With r2SCAN+rVV10, we obtain for ZnGeF6 (zinc hexafluorogermanate) (R-3) an E_f of -2.7 eV atom⁻¹.
With r2SCAN+rVV10, we obtain for ZnV2O6 (Pbcn) an E_f of -2.4 eV atom⁻¹.